DFT results

1. HgHfS2 (space group P3m1): PET-OMat-S (machine-learned potential) (remark: without LO-TO splitting) ω_max(Γ) 317 cm^-1